Calculated properties

compound  symmetry  functional  result
rhombohedral CrAlIn$_{2}$O$_{6}$  R3  r²SCAN+U  electron density of states mass 0.24 m_e; effective density of conduction states at 300 K 2.9e+18 per cm³; distance to the next conduction band of its spin 1.49 eV; distance to the conduction bottom of the other spin 0.06 eV; hole mass 3.5 m_e; hole density of states mass 4.9 m_e
tetragonal Cr$_{2}$WV$_{3}$  P4/mmm  r2SCAN meta-GGA  reflectance (450 nm) 57 %; reflectance (550 nm) 58 %; reflectance (633 nm) 57 %; reflectance (650 nm) 57 %
hexagonal Pt$_{2}$Fe  P$\bar{6}$2m  r2SCAN meta-GGA  bulk modulus 232 GPa
cubic ordered Sr$_{0.5}$Ca$_{0.5}$Ge$_{2}$  F$\bar{4}$3m  r2SCAN meta-GGA  mean Bader basin volume (Sr) 19.9 Å³; mean Bader basin volume (Ca) 15.5 Å³; mean Bader basin volume (Ge) 26.0 Å³
tetragonal Mg$_{5}$YLa$_{4}$  P4/mmm  r2SCAN meta-GGA  bulk modulus 35 GPa
monoclinic CaBa$_{3}$P$_{2}$Cl$_{2}$  Cm  r²SCAN with spin–orbit coupling  valence spin splitting 0.00 meV; conduction spin splitting 0.00 meV
monoclinic Y$_{6}$P$_{5}$Te  C2/m  r2SCAN meta-GGA  states at Fermi level with spin-orbit coupling 0.17 per eV per atom
Au2AgIn  I4/mmm  r2SCAN meta-GGA  mean Bader charge (Au) -0.48 e; mean Bader charge (Ag) 0.15 e; mean Bader charge (In) 0.82 e
Rb2CdSnBr6  R-3  r²SCAN+rVV10  energy above hull 39 meV/atom; cohesive energy 2.90 eV/atom; density 4.26 g/cm³; formation energy with spin-orbit coupling -1.354 eV/atom
Mn4AuAlC2  P-6m2  r2SCAN meta-GGA  calculated band gap 0.00 eV
Ce4FeBi2  I4/mmm, tetragonal  r²SCAN+rVV10  absorption of a small sphere in water (400 to 700 nm) 10 μm²/μm³; absorption of a small sphere in water (700 to 1350 nm) 5.4 μm²/μm³
TiRhPtSn  I-4m2  r2SCAN meta-GGA  field gradient Vzz (Sn) 8.75 ×10²¹ V/m²; field gradient's asymmetry (Sn) 0.00
orthorhombic Al$_{3}$Ga$_{4}$La$_{2}$  Cmce  r2SCAN meta-GGA  shear modulus 49.8 GPa; Young's modulus 122 GPa; Poisson ratio 0.22; density 5.66 g/cm³; hydrostatic bulk modulus 73.2 GPa; universal anisotropy index 0.04
Mg2Ni2AgZn5  P4/mbm  r2SCAN meta-GGA  volume 14.8 Å³ per atom
monoclinic AgFr$_{3}$F$_{6}$  C2/m  r2SCAN meta-GGA  volume 23.4 Å³ per atom
tetragonal TiMg$_{14}$CaO$_{16}$  P4/mmm  r²SCAN+U  net magnetic moment 0.00 μB per atom